PBE+D3(BJ) gives bismuth niobium telluride (BiNbTe4) [P-6m2] a length of lattice vector a of 3.668 Å, a c of 14.40 Å, a density ρ of 8.040 g/cm^3 and an average nearest-neighbor distance ⟨d_NN⟩ of 2.973 Å.

r²SCAN gives barium strontium iridium oxide (Ba2SrIrO6) [Fm-3m] (-2% [001] uniaxial strain) (remark: not the ground state) a total magnetic moment per atom of 0.30 μ_B/atom.

rev-vdW-DF2 predicts that WMo3Se2Te6 [P3m1] (+1.5% [1-100] uniaxial strain) (remark: doubtful) has an electron band mass of 0.83 m_e.

Measurements on Mg0.5Zn0.5O (alloy) find a band gap of 4.5 eV (film, metastable solid solution). GGA-PBE gives MgZnO2 [P3m1] (+1.5% biaxial strain in the (11-20) plane, other dimensions held) a calculated band gap E_g of 1.61 eV.